{"formula": "Sb9Te (0001) surface", "sg": "P-3m1, No. 164", "xc": "r2SCAN+D4", "surface formation energy [J m-2]": 0.18}